Simulation summary

Ca2LaBiO6 [R-3]
functional: SOGGA
remark: doubtful: it includes the strain energy of another functional's geometry
formation enthalpy: -2.41 eV atom⁻¹

Pd2Ga2Al [P-3m1]
functional: rev-vdW-DF2
remark: doubtful: it includes the strain energy of another functional's geometry
formation enthalpy: -0.59 eV atom⁻¹

Ca6SnSiO2 [I4/mmm]
functional: DFT-PBEsol
formation enthalpy: -1.62 eV atom⁻¹

Mg3Cd4ZnO8 [Pmm2]
functional: MS2
remark: doubtful: it includes the strain energy of another functional's geometry
formation enthalpy: -1.74 eV atom⁻¹

MoWOsTe4 [P-1]
functional: PET-OMAD-S (machine-learned potential)
formation enthalpy: -0.09 eV atom⁻¹

Zr2PbO2 [I4/mmm]
functional: MS0
remark: doubtful: it includes the strain energy of another functional's geometry
formation enthalpy: -2.26 eV atom⁻¹

Pb3S2Te [C2/c]
functional: MACE-MPA-0 (machine-learned potential)
formation enthalpy: -0.47 eV atom⁻¹

Mg2NiCu [Fm-3m]
functional: DFT-HSE06
remark: doubtful: it includes the strain energy of another functional's geometry
formation enthalpy: -0.12 eV atom⁻¹